Simulation summary

[SevenNet-0 (machine-learned potential)] CdTiO2S in P4/mmm (remark: without LO-TO splitting): highest Γ-point phonon frequency = 428 cm⁻¹
[PET-OMat-S (machine-learned potential)] orthorhombic intermetallic TiCoCu2Al2 in Amm2 (remark: without LO-TO splitting): highest Γ-point phonon frequency = 345 cm⁻¹
[DFT-PBE] tetragonal intermetallic CuAl in P4/mmm (remark: without LO-TO splitting): highest Γ-point phonon frequency = 245 cm⁻¹
[DFT-PBEsol] tetragonal ordered Cd0.5Zn0.5Se in P-4m2 (remark: without LO-TO splitting): highest Γ-point phonon frequency = 203 cm⁻¹
[DFT-PBEsol] rhombohedral N2 Si1 Zn1 in R3m, -2.4% biaxial strain parallel to (0001), zero out-of-plane strain (remark: without LO-TO splitting): highest Γ-point phonon frequency = 1042 cm⁻¹
[Stillinger-Weber (force field)] MoSeTe, sheet, +2.4% biaxial strain in its plane (remark: without LO-TO splitting): highest Γ-point phonon frequency = 379 cm⁻¹
[DFT-PBEsol] trigonal ordered Mg0.5Cd0.5Se in P3m1 (remark: without LO-TO splitting): highest Γ-point phonon frequency = 270 cm⁻¹
[PET-MAD-S 1.6 (machine-learned potential)] Nb2CuAl in Pmmm (remark: without LO-TO splitting): highest Γ-point phonon frequency = 346 cm⁻¹